BiMoO4 (bismuth molybdenum oxide) in Cmcm / DFT-HSE06 / calculated E_g 0.0 eV